DFT results

Calculations on a free-standing (010)-cut slab of Pbca TiO2 (brookite) containing 6 layers of metal atoms (indexed on a 9.2 × 5.4 × 5.1 Å cell, with 2 HF taken up on each face per 47 Å² cell) with PBEsol on r2SCAN+rVV10 geometries (remark: not checked against measurements; these methods wrongly put other TiO2 phases below rutile) yield an excess energy over bulk rutile (space group P42/mnm) and isolated HF at 0 K of -43.5 meV per cation and a bulk energy difference ΔE (parent crystal minus P42/mnm rutile) of -41.9 meV per cation.